Calculated properties

Pb<sub>27</sub>Ti<sub>2</sub>RuO<sub>33</sub> [P1] by r2SCAN+rVV10 (remark: the magnetic order is undecided) → maximum magnetic moment on an individual atom 0.96 μ_B, net magnetization 0.02 T, E(lowest non-FM order) − E(FM) -1 meV per magnetic atom
Ti<sub>15</sub>VN<sub>16</sub> [Im-3m] by r²SCAN → maximum magnetic moment on an individual atom 1.34 μ_B, net magnetization 0.00 T, modulus of the electron spin polarization P(E<sub>F</sub>) 0.00 %, E(lowest non-FM order) − E(FM) -16 meV per magnetic atom
Ca<sub>13</sub>Nb<sub>3</sub>Si<sub>8</sub>O<sub>36</sub> [P1] by r²SCAN (remark: the magnetic order is undecided) → maximum magnetic moment on an individual atom 0.41 μ_B, net magnetization 0.01 T, E(lowest non-FM order) − E(FM) 0.0 meV per magnetic atom
MnCo<sub>2</sub>Ga<sub>3</sub> [P-3m1] by r²SCAN → maximum magnetic moment on an individual atom 3.39 μ_B, net magnetization 0.77 T, modulus of the electron spin polarization P(E<sub>F</sub>) 9 %, E(lowest non-FM order) − E(FM) 18 meV per magnetic atom
GdIn [P4/mmm] by r²SCAN → maximum magnetic moment on an individual atom 7.42 μ_B, net magnetization 0.00 T, modulus of the electron spin polarization P(E<sub>F</sub>) 0.00 %, E(lowest non-FM order) − E(FM) -26 meV per magnetic atom
Fe<sub>2</sub>Co<sub>3</sub>Al [P-3m1] by r²SCAN → maximum magnetic moment on an individual atom 3.00 μ_B, net magnetization 1.71 T, modulus of the electron spin polarization P(E<sub>F</sub>) 100 %, E(lowest non-FM order) − E(FM) 142 meV per magnetic atom
Cs<sub>3</sub>CoBr<sub>5</sub> [I4/mcm] by r2SCAN+rVV10 (remark: the magnetic order is undecided) → maximum magnetic moment on an individual atom 2.49 μ_B, net magnetization 0.10 T, E(lowest non-FM order) − E(FM) 0.0 meV per magnetic atom
Co<sub>4</sub>Ga<sub>3</sub>Ge [R-3m] by r²SCAN (remark: the magnetic order is undecided) → maximum magnetic moment on an individual atom 0.87 μ_B, net magnetization 0.00 T, modulus of the electron spin polarization P(E<sub>F</sub>) 0.00 %, E(lowest non-FM order) − E(FM) -3 meV per magnetic atom
FeSe [I4/mmm] by r2SCAN+rVV10 → maximum magnetic moment on an individual atom 3.05 μ_B, net magnetization 0.00 T, E(lowest non-FM order) − E(FM) -336.4 meV per magnetic atom
ScMnGe [P-62m] by r²SCAN → maximum magnetic moment on an individual atom 3.56 μ_B, net magnetization 0.00 T, modulus of the electron spin polarization P(E<sub>F</sub>) 0.00 %, E(lowest non-FM order) − E(FM) -52 meV per magnetic atom
UOs<sub>2</sub>Si<sub>2</sub> [I4/mmm] by GGA-PBEsol → maximum magnetic moment on an individual atom 1.40 μ_B, net magnetization 0.00 T, modulus of the electron spin polarization P(E<sub>F</sub>) 0.00 %, E(lowest non-FM order) − E(FM) -25 meV per magnetic atom
Mn<sub>3</sub>Cu<sub>3</sub>Ga<sub>2</sub> [R3m] by r²SCAN → maximum magnetic moment on an individual atom 3.79 μ_B, net magnetization 0.44 T, modulus of the electron spin polarization P(E<sub>F</sub>) 1 %, E(lowest non-FM order) − E(FM) -160 meV per magnetic atom